Calculated properties

BaTaO3 in Pm-3m
functional: LDA
density of states within about 0.4 eV of the Fermi level: 0.234 states/eV per atom

MgTi3N in Pm-3m
functional: LDA
density of states within about 0.2 eV of the Fermi level: 0.649 states/eV per atom
shear modulus (Hill average): 93.77 GPa
Young's modulus (Hill average): 235.2 GPa
elastic constant C11: 289.1 GPa
elastic constant C12: 94.27 GPa
elastic constant C44: 91.40 GPa

PdAu2F5 in C2/m, -1% uniaxial strain along [100]
functional: r2SCAN+D3(BJ)
energy relative to the unstrained cell: 0.595 meV/atom
uniaxial stress, positive in tension: -1.151 GPa

Ti2S3Te in P3m1, at 2 GPa
functional: rVV10
volume: 20.6 Å³/atom